Simulation summary

Task: estimate the DFT-PBEsol result for Nb6GaAl in Pm-3, No. 200.
Answer: mass density 8.059 g cm⁻³, average distance from each atom to its closest neighbor 2.616 Å, cell parameter a 5.127 Å and mean distance between the niobium site and the 14 closest atoms 2.979 Å

Task: estimate the DFT-PBE result for Ga2Al2NAs3 in R3m, No. 160.
Answer: mass density 4.355 g cm⁻³, average distance from each atom to its closest neighbor 2.288 Å, cell parameter a 3.873 Å, lattice parameter c 38.05 Å and mean distance between the nitrogen site and the 4 closest atoms 2.210 Å

Task: estimate the DFT-PBEsol result for B2 CsCl ((001)-plane biaxial strain: +1.5%).
Answer: mass density 4.048 g cm⁻³, average distance from each atom to its closest neighbor 3.553 Å, minimum first-shell coordination distance d_min of Cl 3.553 Å, longest Cl bond length in the first coordination shell 3.553 Å and strain perpendicular to the (001) plane -0.671 %
Experiment gives unstrained CsCl (CsCl structure, Pm-3m) a density of 3.988 g/cm³ (298 K, X-ray density, X-ray diffraction).

Q: What does DFT-PBEsol give for Sc3AlN4 in R-3m, No. 166?
A: The mass density is 4.333 g cm⁻³, the average distance from each atom to its closest neighbor is 2.174 Å, the cell parameter a is 3.097 Å, the lattice parameter c is 30.17 Å and the mean distance between the aluminum site and the 6 closest atoms is 2.112 Å.